First-principles data

crystal	case	theory	remark	result
SiOCH, modeled as methylated amorphous SiO<sub>2</sub> with 2.8 Si-CH<sub>3</sub> and 1.4 OH per nm²	bis(ethylcyclopentadienyl)ruthenium adsorbed on a full inhibitor layer of butyltrihydroxysilane (bound by Si(nBu)(OH)3 → SiC4H11O3* + H*; 2.8 per nm²), in-plane cell area 1.45 nm²	transition-state theory on optB88-vdW//r²SCAN+rVV10	not checked against measurements; one patch of a glass that a learned potential made; the slab may have a lower form; with estimated vibrations	activation energy for molecular desorption from the Arrhenius equation at 250 °C 0.98 eV; log10 of the rate coefficient for molecular desorption in s⁻¹ at 150 °C 6.6; log10 of the rate coefficient for molecular desorption in s⁻¹ at 250 °C 8.8; log10 of the rate coefficient for molecular desorption in s⁻¹ at 350 °C 10.3
amorphous Si<sub>3</sub>N<sub>4</sub> surface with 4.3 NH<sub>2</sub> nm⁻² and 4.3 NH nm⁻²	HfCl4 adsorbed on a full inhibitor layer of 1,2,4-triazole (bound by triazole + NH2* → C2H2N3* + NH3; 3.4 per nm²), in-plane cell area 1.16 nm²	transition-state theory on rev-vdW-DF2//r²SCAN+rVV10	not checked against measurements; one patch of a glass that a learned potential made; the slab has a lower form; with estimated vibrations	activation energy for molecular desorption from the Arrhenius equation at 250 °C 1.34 eV; log10 of the rate coefficient for molecular desorption in s⁻¹ at 150 °C 2.1; log10 of the rate coefficient for molecular desorption in s⁻¹ at 250 °C 5.2; log10 of the rate coefficient for molecular desorption in s⁻¹ at 350 °C 7.2
bare W(110)	MoOF4 adsorbed on a full inhibitor layer of bis(dimethylamino)dimethylsilane (bound by SiMe2(NMe2)2 → SiC4H12N* + C2H6N*; 1.3 per nm²), 1.48 nm² cell	transition-state theory on optB88-vdW//r²SCAN+rVV10	not checked against measurements; with estimated vibrations	activation energy for molecular desorption from the Arrhenius equation at 400 °C 1.35 eV; log10 of the rate coefficient for molecular desorption in s⁻¹ at 250 °C 4.6; log10 of the rate coefficient for molecular desorption in s⁻¹ at 400 °C 7.6; log10 of the rate coefficient for molecular desorption in s⁻¹ at 550 °C 9.4
hydroxylated m-HfO<sub>2</sub>(-111) (2.3 terminal OH/nm², 2.3 bridging OH/nm²)	HfCl4 adsorbed, in-plane cell area 1.31 nm²	transition-state theory on rev-vdW-DF2//r²SCAN+rVV10	not checked against measurements	activation energy for molecular desorption from the Arrhenius equation at 250 °C 2.37 eV; log10 of the rate coefficient for molecular desorption in s⁻¹ at 150 °C -10.5; log10 of the rate coefficient for molecular desorption in s⁻¹ at 250 °C -5.1; log10 of the rate coefficient for molecular desorption in s⁻¹ at 350 °C -1.5; log10 of the rate coefficient for molecular desorption in s⁻¹ at 450 °C 1.1
amorphous Al2O3 with 7.2 OH per nm²	Mo(CO)6 adsorbed on a full inhibitor layer of (dimethylamino)dimethyl(octyl)silane (bound by SiMe2(nOct)(NMe2) + H* → SiC10H23* + C2H7N; 2.7 per nm²), less one molecule per cell,, 1.11 nm² cell	transition-state theory on ωB97M-V//r²SCAN+rVV10	not checked against measurements; one patch of a glass that a learned potential made; the slab has a lower form; with estimated vibrations	activation energy for molecular desorption from the Arrhenius equation at 250 °C 0.49 eV; log10 of the rate coefficient for molecular desorption in s⁻¹ at 150 °C 10.5; log10 of the rate coefficient for molecular desorption in s⁻¹ at 250 °C 11.7; log10 of the rate coefficient for molecular desorption in s⁻¹ at 350 °C 12.4
clean Ru(0001)	RuO4 adsorbed on a full inhibitor layer of pyridine (bound by pyridine → pyridine*; 2.5 per nm²), less one molecule per cell,, in-plane cell area 1.57 nm²	transition-state theory on rev-vdW-DF2//r²SCAN+rVV10	not checked against measurements; with estimated vibrations	activation energy for molecular desorption from the Arrhenius equation at 250 °C 4.07 eV; log10 of the rate coefficient for molecular desorption in s⁻¹ at 150 °C -30.7; log10 of the rate coefficient for molecular desorption in s⁻¹ at 250 °C -21.4; log10 of the rate coefficient for molecular desorption in s⁻¹ at 350 °C -15.2